compound; symmetry; functional; remark; E_form [eV atom⁻¹]
Au6Ag2In; C2/m; OFR2; doubtful: it includes the strain energy of another functional's geometry; -0.09
Ba2Co2SiGe; Imma, No. 74; DFT-PBEsol; -; -0.46